compound & functional & remark & result \\
\hline
Cu adatom defect in free-standing monolayer h-BN & HSE06 & not checked against measurements & formation energy when neutral (from fcc Cu) 3.04 eV \\
Fe on Se's site in free-standing monolayer 2H-WSe2 & r2SCAN+rVV10 & a lower bound, as the guest's own compounds aren't counted; not checked against measurements & formation energy when neutral (W-rich, with Fe from bcc Fe) 3.25 eV; formation energy when neutral (Se-rich, with Fe from bcc Fe) 4.06 eV \\
free-standing puckered GeSe ML with C at one Se site & HSE06 & a lower bound, as the guest's own compounds aren't counted; not checked against measurements & formation energy when neutral (Ge-rich, with C from graphite) 3.68 eV; formation energy when neutral (Se-rich, with C from graphite) 4.04 eV \\
an adatom of H on the S face on free-standing monolayer WSSe (Janus 2H) & r2SCAN+rVV10 & the same atoms are lower as another defect; not checked against measurements & formation energy when neutral (from H2 gas) 1.83 eV \\
Cu on Zr's site in free-standing monolayer 1T-ZrS2 & HSE06 & a lower bound, as the guest's own compounds aren't counted; not checked against measurements & formation energy when neutral (Zr-rich, with Cu from fcc Cu) 6.71 eV; formation energy when neutral (S-rich, with Cu from fcc Cu) 1.42 eV \\
interstitial Sn inside the layer in free-standing monolayer 1T-SnSe2 & r2SCAN+rVV10 & depends on the cell's size; a carrier spreads over the cell; the same atoms are lower as another defect; not checked against measurements & formation energy when neutral (from α-Sn) 0.99 eV; formation energy when neutral (Sn-rich) 0.99 eV; formation energy when neutral (Se-rich) 2.10 eV \\
Nb on Mo's site beside O on S's site in free-standing monolayer 2H-MoS2 & rev-vdW-DF2 & a lower bound, as the guest's own compounds aren't counted; not checked against measurements & formation energy when neutral (Mo-rich, with Nb from bcc Nb and O from O2 gas) -3.22 eV; formation energy when neutral (S-rich, with Nb from bcc Nb and O from O2 gas) -4.56 eV \\
S-vacancy defect in a free-standing WS$_2$ monolayer (2H, tensile strain ε$_{xx}$ = ε$_{yy}$ = 2%) & rev-vdW-DF2 & not checked against measurements & formation energy when neutral (from α-S) 3.27 eV; formation energy when neutral (W-rich) 2.04 eV; formation energy when neutral (S-rich) 3.27 eV \\